DFT results

Y-doped ferroelectric orthorhombic ZrO2 (Pca2_1, 12.5% of cation sites) with charge-compensating vacancies on 3.12% of the O sites and the dopants successively filling adjacent cation planes perpendicular to the a axis, stress-free, Zr28Y4O62 cell, single domain, axis 1 the long one and 3 along the polarization as counted from fluorite by r2SCAN+rVV10 (remark: the polar phase is strongly distorted) => clamped-ion piezoelectric constant e33 0.44 C/m², internal-strain part of the piezoelectric constant e33 -1.16 C/m², clamped-ion elastic constant C33 423 GPa
monoclinic gallia, diffusion of the Sc_Ga-Va_Ga complex, path: the lowest for long-range travel along one line, charge -3 by DFT-r2SCAN (remark: depends on the cell's size; a rival form or path lies close; not checked against measurements) => migration barrier at a hydrostatic volume change of -1.5% 1.987 eV, migration barrier at a hydrostatic volume change of +1.5% 1.853 eV, migration barrier at -2% biaxial strain in the (001) plane 1.733 eV, migration barrier at +2% biaxial strain in the (001) plane 2.037 eV, migration barrier at -1% strain under uniaxial stress along [100] 1.833 eV, migration barrier at +1% strain under uniaxial stress along [100] 2.007 eV
tetragonal trinickel phosphide, r2SCAN structure by HSE06 + Boltzmann transport with a constant mean free path (remark: not checked against measurements) => transverse orbital magnetoresistance Δρ/ρ (averaged over three axes, with field times mean free path at 100 T nm) 2.7 %, transverse orbital magnetoresistance Δρ/ρ (averaged over three axes, with field times mean free path at 1000 T nm) 73 %, longitudinal orbital magnetoresistance Δρ/ρ (averaged over three axes, with field times mean free path at 100 T nm) 0.94 %, longitudinal orbital magnetoresistance Δρ/ρ (averaged over three axes, with field times mean free path at 1000 T nm) 22 %
aqueous reaction H3PO4 + [SiF3(OB(OH)3)]⁻ → SiF3(OP(O)(OH)2) + [B(OH)4]⁻, undissociated molecules at 1 mol/L in pure water, no explicit solvent by LC-ωPBE-D3(BJ)/SMD//B3LYP-D4 (remark: checked against only a few measurements) => Gibbs energy of reaction at 25 °C 49.9 kJ/mol
amorphous InGaZnO4 of low density (5.53 g/cm³), O atom (bonded to 2 In and 1 Ga; 3.81 Å from the defect) at an O vacancy holding two H (charge +2; as one H on metal and a hydroxyl; the missing O was bonded to 2 In, 1 Ga and 1 Zn; nearest metals Ga at 1.7 Å, Zn at 2.0 Å, In at 2.6 Å, In at 2.9 Å and Ga at 3.1 Å) by LAK on r2SCAN geometries (remark: such values missed their lab check; a learned potential made the glass) => quadrupole coupling C_Q of ¹⁷O 4.46 MHz
AlMe2Cl adsorbed on Ge(100)-(2×1), with one OH and one H on each dimer, and every OH on the same side of the row, coverage 0.78 per nm², intact by ωB97M-V//r2SCAN+rVV10 (remark: not checked against measurements) => adsorption energy (against half a free [AlMe2Cl]2 molecule) -1.26 eV
gaseous GaH2Et, name: ethyldihydridogallium by ωB97M-V//ωB97X-D3(BJ) => C 2p share of the orbital emptied by vertical ionization 53 %, H 1s share of the orbital emptied by vertical ionization 27 %, Ga 4p share of the orbital emptied by vertical ionization 15 %, root-mean-square radius of the orbital emptied by vertical ionization 1.9 Å
cyclo[CH2CH2CH2CH2CH2CH2]* ⟶ cyclo[CH2CH2CH2CH2CH2CH]* + H* on RuAl(100) with Al termination by rev-vdW-DF2 (remark: this method missed its lab check) => activation barrier from the adsorbed reactant 1.40 eV, energy of the transition state relative to the gas-phase reactant 0.97 eV
gaseous AgI, name: silver monoiodide by PBE0-D3(BJ)//ωB97X-D3(BJ) (remark: not checked against measurements) => adiabatic electron affinity 1.57 eV
the gas-phase reaction Ru(C2H5)Cp(CO) + HOSiH2OSiH2OH → RuH(OSiH2OSiH2OH)(C2H5)Cp(CO), second reactant: a molecular model of a pair of neighbouring silanols; surface modeled: silica by PW6B95-D3(BJ)//ωB97X-D3(BJ) (remark: not checked against measurements; a proton relay through the neighboring OH wasn't searched, and can be far lower) => activation enthalpy at 298 K (from separated reactants, singlet path) 72.0 kJ/mol
dissociation of adsorbed SiHCl2 into adsorbed SiCl2 and an adsorbed H atom on Si-terminated MnP-type RhSi(011) (axes b < a < c) by harmonic transition-state theory on rev-vdW-DF2 (remark: this method missed its lab check on barriers) => log10 of the forward rate constant in s⁻¹ (200 °C) 10.1, log10 of the forward rate constant in s⁻¹ (300 °C) 10.7, log10 of the forward rate constant in s⁻¹ (400 °C) 11.1, log10 of the backward rate constant in s⁻¹ (300 °C, per site at unit coverages) 9.2
the aqueous cleavage of the Si-N bond of Si(OPO(OH)2)(OH)2-NHSiH3 (a cluster model of nitride in phosphoric acid) by HF2⁻, 3 further explicit waters, etchant at 1 mol/L, associative path by B3LYP-D4/C-PCM (remark: this method missed its lab check; ωB97M-V's Si-N barriers are far below those from measured etch rates) => Gibbs energy rise at 25 °C (between the two points that set ωB97M-V's barrier) 24.5 kJ/mol
dried amorphous SiO2, with strained, exposed Si and 1.4 free OH per nm², O atom (in C2H3O2; bonded to C) of reacted acetic acid (split into C2H3O2 (on Si) and H (on O)), coverage 0.69 per nm² by r2SCAN ΔSCF on r2SCAN+rVV10 geometries (remark: its lab check passed, but had no case like this; one small patch, and a learned potential made the glass; the surface is metastable, as it has a lower form; other products may be lower) => core-level O 1s binding energy (from the vacuum level of the adsorbate-free surface, calibrated to one measured line) 538.14 eV, core-level O 1s binding-energy shift (relative to the substrate's own line) -0.02 eV, initial-state part of the O 1s shift (relative to the substrate's own line) -0.16 eV, final-state (screening) part of the O 1s shift (relative to the substrate's own line) 0.14 eV
aqueous [AlF6]³⁻, octahedral, singlet by ωB97M-V/SMD//B3LYP-D4 with no outer waters => HOMO energy -10.406 eV, LUMO energy (may be a diffuse state) 1.109 eV, continuum solvation energy -1957.1 kJ/mol, dipole moment (about the center of mass) 0.00 D
interstitial O in amorphous In-Ga-Zn oxide (In:Ga:Zn = 2:3:1), at a site where it rests at charge 0 as a peroxide ion, with O bonded to Ga at 1.91 Å, In at 2.13 Å, and O bonded to Zn at 2.05 Å, In at 2.25 Å, In at 2.62 Å by DFT-r2SCAN (remark: a learned potential made the glass; not checked against measurements, and a related check on crystals missed; a single hole may be bound too weakly; one site in one model) => transition level below conduction band (0/-1) 0.79 eV, transition level below conduction band (-1/-2) 1.08 eV, transition level above valence band (0/-1) 0.57 eV, transition level above valence band (-1/-2) 0.28 eV
cubic indium sesquioxide, lithium interstitial (Li_i), charge +1, no free-carrier scattering by PBEsol (partly with r2SCAN force constants) + T-matrix and Boltzmann transport (remark: the same calculation in r2SCAN missed its lab check on dopants that give free carriers; the defect's scattering is probably a little low) => lattice thermal conductivity at 300 K (1e17 defects/cm³) 12.8 W/(m K), lattice thermal conductivity at 300 K (1e18 defects/cm³) 12.8 W/(m K), lattice thermal conductivity at 300 K (1e19 defects/cm³) 12.7 W/(m K), lattice thermal conductivity at 300 K (1e20 defects/cm³) 12.0 W/(m K), lattice thermal conductivity at 300 K (1e21 defects/cm³) 9.25 W/(m K)
reaction CoCp(CO)* → Co(CO)* + (Cp)* on Si-terminated CoSi2(111) by harmonic transition-state theory on r2SCAN+rVV10//rev-vdW-DF2 (remark: the same calculation in rev-vdW-DF2 missed its lab check on barriers) => log10 of the forward rate constant in s⁻¹ (200 °C) 7.8, log10 of the forward rate constant in s⁻¹ (300 °C) 8.8, log10 of the forward rate constant in s⁻¹ (400 °C) 9.4, log10 of the backward rate constant in s⁻¹ (300 °C, per site at unit coverages) 4.2
V_O defect in amorphous In-Zn oxide, In/Zn = 1/1, mean over samples, Fermi level at the conduction band minimum, against ½O2 by DFT-r2SCAN (remark: a learned potential made the glass; not checked against measurements) => lowest formation energy plus long-range migration barrier (charge +2) 2.60 eV
one V atom on free-standing monolayer 1T-PtSe2 with two Se vacancies, one in each face and as close as they can be by HSE06+rVV10 on r2SCAN+rVV10 geometries (remark: the same calculation in r2SCAN+rVV10 missed its lab check; may not be converged) => energy relative to the free atom (at the transition state for passing through) -4.27 eV, energy relative to an adatom on the pristine sheet (at the transition state for passing through) -1.57 eV
As-vacancy defect near the Al2O3–In0.5Ga0.5As(001) (cation-terminated) interface, 7.9 Å into the In0.5Ga0.5As from interface 2, the lower cation-terminated (001) face of In0.5Ga0.5As against Al2O3, at a site bonded to 2 Ga + 2 In by DFT-HSE06 (remark: one site in one model; this method missed its lab check) => isotropic In-115 hyperfine coupling of the atom with the most spin (charge state -2) 2019.9 MHz
bilayer of α-In2Se3 (fourfold side up) on α-In2Se3 (fourfold side down) in AbBcA AcBbA stacking, under a vertical pressure of 1 GPa, sites lettered from the bottom, anions in capitals by r2SCAN+rVV10 (remark: not checked against measurements; a layer's own planes slip at some shifts, so it may keep its form only by symmetry) => energy (enthalpy) relative to AbBcA BaCcB stacking 169.49 meV per unit cell, interlayer spacing between the facing atomic planes 3.669 Å
W-doped β-Ga2O3 (C2/m, 4.17% of Ga sites substituted, 1.6×10²¹ cm⁻³), periodic array of neutral dopants, site beside 6 O, at the undoped r2SCAN lattice, site symmetry m, no spin-orbit coupling by TASK on r2SCAN geometries (remark: not checked against measurements) => calculated mean energy of the second-lowest majority-spin W d level in the gap (above the valence band edge) 3.91 eV, calculated bottom of the second-lowest majority-spin W d level in the gap (above the valence band edge) 3.86 eV, calculated top of the second-lowest majority-spin W d level in the gap (above the valence band edge) 3.95 eV, filling of the second-lowest majority-spin W d level in the gap 100 %, share on W of the second-lowest majority-spin W d level in the gap 79 %
a-In–Ga–Zn–O with cation ratio In:Ga:Zn = 1:3:2, O atom (bonded to 2 In and 1 Ga; 3.19 Å from the defect) at an O vacancy (charge 0; the missing O was bonded to 1 In, 1 Ga and 1 Zn; nearest metals Zn at 1.5 Å, Ga at 1.6 Å, In at 2.5 Å, Ga at 3.1 Å and Ga at 3.1 Å) by DFT-r2SCAN (remark: not checked against measurements; a learned potential made the glass; with the core hole its sign may differ) => initial-state O 1s binding-energy shift (relative to its element's mean in the defect-free film) -0.54 eV, initial-state O 1s binding-energy shift (relative to the same atom without the defect) -0.06 eV
a Si dangling bond (backed by two Ge and one Si) near the interface of HfO2/SiO2 on Si0.75Ge0.25(001) strained to Si, 0.6 Å into the Si0.75Ge0.25 from interface 4, the lower (001) face of Si0.75Ge0.25 against SiO2, total charge 0, reaction: Si-H + HF → Si-F + H2 by r2SCAN+rVV10 (remark: one path at one site in one model; the products have a lower arrangement; not checked against measurements) => energy of the final state relative to the neutral passivated site alone and HF in the gas -0.57 eV
m-zirconium oxide, vacancy-germanium pair (Va_O–Ge_Zr), charge +2, on the O site with 3 Zr at 2.05 to 2.16 Å, atom: Zr with 6 O at 2.03 to 2.24 Å, 2.2 Å from the defect by DFT-r2SCAN => Bader charge of Zr (ground state) 2.63 e, change in the Bader charge of Zr (from the perfect crystal) -0.04 e
Ti on Mo's site in free-standing monolayer 2H-MoSe2 by rev-vdW-DF2 (remark: not checked against measurements) => formation energy when neutral (from hcp Ti and bcc Mo) -0.23 eV
gas-phase dissociative ionization e⁻ + GaMe(SMe) → GaMe⁺ + SMe + 2 e⁻ by PBE0-D3(BJ)//ωB97X-D3(BJ) (remark: not checked against measurements) => thermochemical threshold energy at 0 K 9.61 eV
Si(111), with one H on each top Si atom, etch step (*Si)GeH2F + HF(g) + H2O(g) → *SiH + GeH2F2(g) + H2O(g) (HF breaking the last Ge-Si back bond, with H2O as the proton's relay), 1.15 nm² cell by transition-state theory on rev-vdW-DF2//r2SCAN+rVV10 (remark: r2SCAN+rVV10 missed its lab check on barriers) => log10 of the rate constant of crossing the barrier in s⁻¹ (from the adsorbed state, 25 °C) -18.6, log10 of the rate constant of crossing the barrier in s⁻¹ (from the adsorbed state, 250 °C) -6.2, log10 of the rate constant of crossing the barrier in s⁻¹ (from the adsorbed state, 600 °C) 0.4
dissociative ionization of gaseous MoCl3Br2 into MoCl3Br + Br⁺ + 2 e⁻ by electron impact by CCSD(T)//ωB97X-D3(BJ) (remark: not checked against measurements; some of this molecule's thresholds have a large triples correction) => thermochemical threshold energy at 0 K 12.94 eV
bare W(110), reaction Hf(NEtMe)4 → Hf(NEtMe)3* + NEtMe* (Hf(NEtMe)4 = tetrakis(ethylmethylamido)hafnium) at a full inhibitor layer of 3-hexyne (bound by hexyne → C6H9* + ½ H2; 3.4 per nm²), less one molecule per cell,, 1.48 nm² cell, gas at 10 Pa by transition-state theory on r2SCAN+rVV10 (remark: not checked against measurements; from a constrained structure, not a true saddle; the final products' energy is unknown; with estimated vibrations) => log10 of the net rate per site in s⁻¹, ignoring competing reactions (150 °C) -50.8, log10 of the net rate per site in s⁻¹, ignoring competing reactions (250 °C) -42.5, log10 of the net rate per site in s⁻¹, ignoring competing reactions (350 °C) -36.8
amorphous In-Ga-Zn oxide (In:Ga:Zn = 4:2:3), Zn atom (bonded to 4 O; 2.85 Å from the defect) at an O vacancy (charge 0; the missing O was bonded to 3 In; nearest metals In at 1.5 Å, In at 2.1 Å, In at 2.5 Å, Zn at 2.8 Å and Zn at 3.3 Å) by DFT-r2SCAN (remark: not checked against measurements; a learned potential made the glass; with the core hole its sign may differ) => initial-state Zn 1s binding-energy shift (relative to its element's mean in the defect-free film) -0.02 eV, initial-state Zn 1s binding-energy shift (relative to the same atom without the defect) 0.09 eV
GaN (gallium(III) nitride), fluorine-phosphorus pair (F_i–P_N), charge 0, spin 1/2, about Cs symmetry, nucleus: N with 4 Ga at 1.93 to 1.98 Å, 3.19 Å from the atom with the most spin by r2SCAN on HSE06 geometries (remark: this charge is never the stable one; in a test radical the isotropic part was over 25% off the all-electron value) => isotropic ¹⁴N hyperfine coupling a 16.7 MHz, axial ¹⁴N hyperfine coupling b (A∥ = a + 2b) 5.01 MHz